First-principles data

- Hf4N [Pm-3m]: M06-SX calculated E_gap 0.00 eV